Simulation summary

Compound  Symmetry  Theory  Splitting of the top two valence bands [eV]
Al1 Cs2 Na1 Sb2  Ibam, #72  r2SCAN+rVV10  0.03